DFT results

VMnN (No. 109); PBE (remark: doubtful); magnetic moment 0.3 μB/atom
CoAg₃ (No. 221); PBEsol (remark: not the ground state); magnetic moment 0.3 μB/atom
RuCoSi₂(100) surface (No. 4), 4.6 Å thick; PBE; magnetic moment 0.1 μB/atom
ReAg₂Cl₆ (No. 148); PBE; magnetic moment 0.3 μB/atom